According to r²SCAN, an In atom (bonded to 5 O at 2.00 to 2.38 Å) in amorphous InGaZnO4 (defect-free, quenched sample 3) (remark: such values missed their lab check, which had only other elements; a learned potential made the glass) has a quadrupole coupling C_Q of ¹¹⁵In of 224 MHz and a field-gradient asymmetry η of 0.55.